First-principles data

RPBE-D3//r2SCAN+rVV10 run on AlMe2Cl adsorbed on GaN(10-10), with one NH2 on each top Ga and one H on each top N, coverage 1.01 per nm², intact (remark: not checked against measurements) finished: adsorption energy (against half a free [AlMe2Cl]2 molecule) = -1.22 eV
r2SCAN+rVV10 run on BH3 on bare alpha-Al2O3(0001), coverage 0.73 per nm², intact (remark: not checked against measurements) finished: adsorption energy (against half a free B2H6 molecule) = -0.89 eV
rev-vdW-DF2 run on Cl adsorbed on Ru(0001), 1.7 Cl atoms/nm², most stable site (remark: this method missed its lab check on pure metals) finished: adsorption energy (Cl taken from gaseous HCl minus ½ H2, negative if exothermic) = -1.69 eV
RPBE-D3//r2SCAN+rVV10 run on AlCl3 adsorbed on Ge(111), with one H on each top Ge atom, coverage 0.80 per nm², intact (remark: not checked against measurements) finished: adsorption energy (against half a free Al2Cl6 molecule) = -0.16 eV
HSE06-D3//r2SCAN+rVV10 run on AlCl3 adsorbed on a bare amorphous HfO2 slab, coverage 0.84 per nm², intact (remark: not checked against measurements; one small patch, and a learned potential made the glass) finished: adsorption energy (against half a free Al2Cl6 molecule) = -3.15 eV
rev-vdW-DF2 on r2SCAN+rVV10 geometries run on single CO molecule on freestanding graphene with a pore formed by removing one six-carbon ring and capping each of the 6 edge atoms with one H (remark: r2SCAN+rVV10 missed its lab check on the few such cases measured) finished: adsorption energy (in its physisorption well, negative if bound) = -0.173 eV
rev-vdW-DF2//r2SCAN+rVV10 run on clean InP(001)-2×4 with mixed dimers, reaction P2(g) → P2* (adsorption of a growth species), 2.77 nm² cell (remark: not checked against measurements; a bond of the slab itself opens) finished: adsorption energy (negative if bound) = -2.11 eV
rev-vdW-DF2 on r2SCAN+rVV10 geometries run on one CH4 molecule on free-standing monolayer h-BN with a ten-atom hole (two fused rings) whose 8 rim atoms each carry one H, the relaxed defect's two sides differ, and one is called the upper (remark: r2SCAN+rVV10 missed its lab check on the few such cases measured) finished: adsorption energy (in its physisorption well on the upper side, negative if bound) = -0.150 eV, adsorption energy (in its physisorption well on the way out below, negative if bound) = -0.150 eV